First-principles data

## wurtzite gallium mononitride, lithium-sulfur pair (LiGa–SN), charge +1, spin 1, about Cs symmetry, nucleus: Ga with 4 N at 1.94 to 1.95 Å, 3.53 Å from the atom with the most spin, mean of 2 alike
r2SCAN on HSE06 geometries results
remark: the isotropic part lacks core polarization; in a test radical the isotropic part was over 25% off the all-electron value
gallium-69 contact hyperfine constant: -7.75 MHz
axial hyperfine coupling constant b of ⁶⁹Ga (with A∥ = a + 2b): 0.30 MHz